Computed values

PdTeI in P42/mmc; r2SCAN+SOC; electronic DOS in a window of about ±0.4 eV centered on the Fermi energy 0.457 states/eV per atom
MgAl₂Se₄ in I4̄2m, tetragonal, Br substitutional on Se, 1 out of 20; LDA; computed max. energy gap near E_F 1.632 eV; computed energy separation between the highest filled and lowest empty states 0.000 eV
Zr2O in P-3m1, (11-20) surface, 8.2 Å film; r2SCAN+rVV10; E_surf 2.1 J/m^2
Zr₄O in R3̄, rhombohedral, neutral O interstitial, 30-atom supercell; HISS; electronic DOS in a window of about ±0.4 eV centered on the Fermi energy 0.329 states/eV per atom
In₂SiS₂Se in P1̄, triclinic, 2D form, 2 monolayers; HSE06; ionization potential (IP) 4.9 eV
B11 TiAu in P4/nmm, (100) surface, 6.6 Å film; r2SCAN; vacuum work function 3.8 eV
Nb₁₀CuRh in C2/m, monoclinic; GAM; volume 17 Å3/atom
NaAu3TiTe4 in P-43m, Se substituting for Te, 6.25% Se; PBEsol; computed max. energy gap near E_F 0.581 eV; computed energy separation between the highest filled and lowest empty states 0.581 eV
rock-salt tin monoselenide in Fm3̄m, cubic, neutral Sn on the Se site, 32-atom supercell; PBEsol (remark: doubtful: the moment doesn't fit the electron count, so bands are partly filled on this k-mesh); total spin moment per cell 0.653 μB; maximum local spin moment 0.074 μB
Si6CGe5 in C222, Ga substituting for Si (next to 1 C), 1 in 12; r2SCAN; computed energy separation between the highest filled and lowest empty states 0.000 eV
Sr₂Au₃AgGa₄ in P4̄m2, tetragonal, neutral missing Sr atom, pure-element reservoirs, 30-atom supercell; r2SCAN+rVV10; energy of formation 3.7 eV
δ′-Ti2N in I41/amd, Au substituting for Ti, 1 in 20; BEEF-vdW (remark: doubtful: it includes the strain energy of another functional's geometry); substitution energy 3.4 eV
CuIrS₂ (100) in C2/m, monoclinic, slab thickness = 11.7 Å; HSE06; E_surf 0.8 J/m^2
stannite CZGS in I4̄2m, tetragonal, vanadium substitutional on Ge, 1 out of 4; r2SCAN; lattice constant a 5.290 angstrom; cell parameter along the c axis 10.59 angstrom; ⟨d⟩ from the doped site to its 4 NNs 2.249 angstrom; per-atom volume change ΔV/V_0 -0.018 %
UNi₄Zn in F4̄3m, cubic, Hf substitutional on U, 1 out of 4; r2SCAN; substitution energy -1.1 eV
Co₅Ni₂, (001) slab, ≈11-Å-thick layer, film plane {210} in the underlying cubic frame; AM05; electronic DOS in a window of about ±0.2 eV centered on the Fermi energy 1.097 states/eV per atom; spin polarization near E_F -69.64 %; maximum local spin moment 1.966 μB
SrCuBiS3 in P21/m, (001) surface, 8.4 Å film; HSE06; computed direct band gap 2.517 eV
Sr₄BiTe₂Br (100) in I4/mmm, tetragonal, slab thickness = 13.2 Å; PBEsol; E_surf 0.3 J/m^2
MgScIrNi (110) in F4̄3m, cubic, slab thickness = 8.8 Å; r2SCAN+rVV10; electronic DOS in a window of about ±0.2 eV centered on the Fermi energy 0.411 states/eV per atom
Ag₄CuIn₃ (112̄0) in P3m1, trigonal, slab thickness = 4.6 Å; r2SCAN; mean nearest-neighbor separation 2.709 angstrom; slab thickness between the outermost nuclei 3.737 angstrom; shortest interatomic distance 2.337 angstrom
WPd4Au in Pmmm, (110) surface, 4.5 Å film; PBEsol (remark: doubtful: the average over energy may be far from the value at the Fermi level itself, and can even change the other way); electronic DOS in a window of about ±0.2 eV centered on the Fermi energy 0.647 states/eV per atom
CaCuAl in I4/mmm, tetragonal, neutral Cu interstitial, 30-atom supercell; MS-PBEl; electronic DOS in a window of about ±0.4 eV centered on the Fermi energy 0.355 states/eV per atom
YGeBi (001) in Cmcm, orthorhombic, slab thickness = 8.3 Å; r2SCAN; vacuum work function 3.7 eV
Cu₂SiS₃ in Cmc2₁, orthorhombic, Co substitutional on Si, with 16.7% cobalt; mBEEF (remark: doubtful: the moment doesn't fit the electron count, so bands are partly filled on this k-mesh); total spin moment per cell 1.982 μB; maximum local spin moment 2.069 μB